r²SCAN predicts that ZrSiC2 in P6_3mc (-2.25% strain applied along the [0001] axis) has a volume per atom of 13.2 Å3/atom.
r2SCAN+D3(BJ) predicts that Hf4S5SeTe2 in P3m1 (at 2 GPa) has a volume per atom of 23.1 Å3/atom.
GGA-PBEsol gives ordered Sn1.5Ge0.5C in P3m1 a volume per atom of 19.5 Å3/atom.
GGA-PBEsol predicts that Zr2VRu3Si3 in Amm2 (under biaxial strain of -1% in the (001) plane) has a volume per atom of 14.7 Å3/atom.
LDA+U predicts that ScCu2InO4 in P-3m1 has a volume per atom of 12.8 Å3/atom.
MACE-MPA-0 (machine-learned potential) gives PtNi3Si4 in R3 a volume per atom of 12.1 Å3/atom.
PBE+U gives Ag2SnMn3O8 in Cmc21 a volume per atom of 12.4 Å3/atom.
r²SCAN predicts that HfZrTi2W8 in P3m1 (+1.2% biaxial strain in the (0001) plane) has a volume per atom of 18.0 Å3/atom.
GGA-PBE predicts that Pb2NiWO6 (lead nickel tungstate) in I4/m has a volume per atom of 12.9 Å3/atom.
PBE+D3(BJ) predicts that P2Pd in I4/mmm has a volume per atom of 14.5 Å3/atom.
GGA-PBE predicts that LiSbS2 in P-3m1 has a volume per atom of 21.2 Å3/atom.
PET-OMat-S (machine-learned potential) predicts that Mg4CdZnO6 in P-3m1 has a volume per atom of 10.4 Å3/atom.